KNaTa2O6 (Fm-3m) (-1.5% biaxial strain in the (001) plane) was studied in HSE06, where its theoretical density equals 7.100 g cm⁻³, its average nearest-neighbour interatomic distance equals 2.123 Å, its shortest bond length from Ta to its first coordination sphere equals 1.953 Å, its maximum first-shell bond length around tantalum equals 1.993 Å and its (001) out-of-plane strain equals 0.544 %.
orthorhombic Al2 In1 N3 (Imm2, no. 44) (+1% equibiaxial strain in (010)) was studied in vdW-DF-cx, where its volume per atom equals 12.2 Å^3/atom.
Within HSE06, Al2Ga2SbAs3 (Pmm2) is found to have a theoretical smallest valence-to-conduction band gap at the same k-point of 1.333 eV.
hexagonal Cd1 P2 Rb2 Zn1 (P-6m2, no. 187) was studied in r²SCAN, where its directionally averaged lattice thermal conductivity κ_L at 300 K equals 1.390 W m-1 K-1, its κ_ph(300 K) perpendicular to the c axis equals 1.755 W m-1 K-1, its c-axis lattice thermal conductivity at 300 K equals 0.660 W m-1 K-1 and its Tr(κ_L)/3 at 300 K with zero isotopic mass variance equals 1.400 W m-1 K-1.
rhombohedral Se2 Te1 (R-3m, no. 166) was studied in HSE06+D3(BJ), where its theoretical smallest valence-to-conduction band gap at the same k-point equals 0.408 eV.
Within MS-B86bl, Cd4HgTe5 (R3m) (remark: doubtful: it includes the strain energy of another functional's geometry) is found to have an E_f of -0.40 eV per atom.
orthorhombic Ba1 Bi1 Ca1 Sn1 (Pmmm, no. 47) was studied in GGA-PBEsol (remark: doubtful: the cell and its end members may not have kept one structure), where its mixing energy relative to Ca2SnBi and Ba2SnBi in the P4/mmm structure equals 47.48 meV/atom.
hexagonal Ga1 Ir1 Sc1 (P-6m2, no. 187) was studied in PET-MAD-S 1.6 (machine-learned potential), where its volume per atom equals 16.7 Å^3/atom.
Within r²SCAN, SrPtGeSi2 (Fmm2) is found to have an electronic density of states near the Fermi level (within about 0.4 eV) of 0.291 states/eV per atom and a max. Γ phonon freq. (computed cell) of 403.2 1/cm.
Within GGA-PBEsol, tetragonal N3 Nb2 Ti2 (I4/mmm, no. 139) (at the lattice parameters of Ti2Mo2N3) is found to have a phonon resistivity ρ_ph perpendicular to c at T = 300 K of 22.39 μΩ-cm, a ρ_ph(300 K) along c of 22.64 μΩ-cm, a λ_e-ph of 0.512 and an electronic mean free path at T = 300 K of 5.052 nm.
tetragonal Ag2 Al1 Sn1 (P4/mmm, no. 123) was studied in MACE-MPA-0 (machine-learned potential), where its elastic stiffness coefficient c11 equals 68.85 GPa, its elastic stiffness coefficient c12 equals 49.99 GPa, its elastic stiffness coefficient c13 equals 48.18 GPa, its elastic stiffness coefficient c33 equals 78.33 GPa and its elastic stiffness coefficient c44 equals -3.12 GPa.
L12 Pt3Cd (at the lattice parameters of Pt3In) was studied in r²SCAN, where its average nearest-neighbour interatomic distance equals 2.838 Å and its mean bond length between the Cd site and its 12 nearest neighbours equals 2.838 Å.
Within r2SCAN+D3(BJ)-ATM, triclinic Al3 In9 Ru4 (P1, no. 1) (+1.2% equibiaxial strain in (001)) is found to have a ΔE vs. the undeformed cell of 3.179 meV/atom and a mean in-plane stress σ_∥ (positive = tensile) of 1.992 GPa.
zinc-blende CdTe (F-43m, no. 216) (ε_biax = +2% in the (111) plane, all other strains zero) was studied in HSE06, where its theoretical smallest valence-to-conduction band gap at the same k-point equals 1.331 eV. When unstrained CdTe (F-43m) is measured, the band gap is 1.44 eV (298 K).
rhombohedral Cd2 Mg1 O6 W1 (R3, no. 146) was studied in AM05, where its direction-averaged hole mass m_h (harmonic mean) equals 2.379 m_0.
Within TM, CaMg3H4As4 (P2) is found to have a m_e* of 0.22 m_0.
Within AM05, orthorhombic Co3 Nb2 Rh3 (Fmmm, no. 69) (remark: doubtful: it includes the strain energy of another functional's geometry) is found to have an E_f of -0.31 eV per atom.
tetragonal Si7 Sn1 (I-42m, no. 121) (at the lattice parameters of GeSi7) was studied in r²SCAN, where its theoretical bandgap energy equals 0.52 eV.
Within GGA-PBEsol, hexagonal As1 Nb1 Ni1 (P-62m, no. 189) is found to have an E_f of -0.56 eV per atom.
Within GGA-PBEsol, orthorhombic As4 In5 Sb1 (Imm2, no. 44) is found to have a θ_D from elastic constants of 227.5 K.
β-W (-0.75% equibiaxial strain in (001)) was studied in r²SCAN (remark: without LO-TO splitting), where its highest Γ-point phonon frequency equals 258 1/cm.
Within r²SCAN, rhombohedral Al3 As1 Ga1 Sb3 (R3m, no. 160) (under uniaxial strain of +3% in the [1-100] direction) is found to have a lowest zone-center optical phonon frequency (negative if imaginary) of 42.88 1/cm.
Within PET-OMat-S (machine-learned potential), tetragonal Ga1 Ti1 Zr4 (P4/mmm, no. 123) is found to have an elastic stiffness coefficient c44 of 44.86 GPa, a ν (Hill average) of 0.371, a longitudinal wave velocity of the polycrystalline aggregate of 4.437 km/s, an aggregate shear-wave velocity V_S of 2.007 km/s and a θ_D from elastic constants of 244.6 K.
tetragonal Al1 Nb1 Zn2 (P4/mmm, no. 123) was studied in HSE06, where its elastic stiffness coefficient c13 equals 75.69 GPa, its elastic stiffness coefficient c33 equals 234.2 GPa, its elastic stiffness coefficient c44 equals 102.0 GPa, its ν (Hill average) equals 0.216, its longitudinal wave velocity of the polycrystalline aggregate equals 6.089 km/s and its aggregate shear-wave velocity V_S equals 3.663 km/s.
tetragonal O4 Pt1 Si1 (I41md, no. 109) was studied in rSCAN (remark: doubtful: it includes the strain energy of another functional's geometry), where its E_f equals -1.73 eV per atom.
Within MACE-MPA-0+D3(BJ) (machine-learned potential), monoclinic Br1 Mg1 O1 (C2/m, no. 12) (remark: without LO-TO splitting) is found to have a highest Γ-point phonon frequency of 836 1/cm.
Within GGA-PBEsol, MgScTiCSn (Pmmm) (+2.25% uniaxial strain along [010]) is found to have an electronic density of states near the Fermi level (within about 0.2 eV) of 0.600 states/eV per atom, a ΔE vs. the undeformed cell of 4.596 meV/atom and a uniaxial stress σ (positive in tension) of 3.802 GPa.
monoclinic As1 Cu2 Ge4 Sb5 (Cm, no. 8) was studied in HSEsol+SOC, where its electronic density of states near the Fermi level (within about 0.4 eV) equals 0.075 states/eV per atom.
rhombohedral Cd1 La2 O6 Si1 (R-3, no. 148) was studied in SCAN0, where its theoretical bandgap energy equals 6.67 eV.
defect chalcopyrite MnGa2S4 (-3% equibiaxial strain in (001)) was studied in GGA-PBEsol (remark: without LO-TO splitting), where its highest Γ-point phonon frequency equals 364 1/cm.
Rb2CsKAg4Te4 (C2/m) was studied in r²SCAN, where its E_f equals -0.77 eV per atom.
rhombohedral Al1 Ga1 S6 Zn3 (R3m, no. 160) was studied in MACE-MPA-0 (machine-learned potential), where its E_f equals -0.78 eV per atom.